Computed values

| compound | system | theory | remark | result |
|---|---|---|---|---|
| bismuth in place of an ruthenium atom in amorphous Ru₅₀Ta₅₀ | mean value over the sites sampled | RPBE on r²SCAN geometries | not checked against measurements; a learned potential made the glass; only 1 site gave a value; sites were chosen for an easy hop of the host's atom | barrier to jump into a neighbouring Ru vacancy 0.44 eV |
| (101̄0)-oriented β-Si₃N₄ with 4.5 NH₂ and 4.5 NH surface species per nm² | band of the antisymmetric deformation of CH3 bonded to N (12 modes per cell) at the reacting site after the step N-H* + Hf(NMe2)4 → N-Hf(NMe2)3* + HNMe2, A_cell = 1.3 nm² | PBEsol | not checked against measurements; the product may have lower forms; rough, from few k-points | integrated IR absorption intensity per cell, summed over both in-plane polarisations 73 km/mol |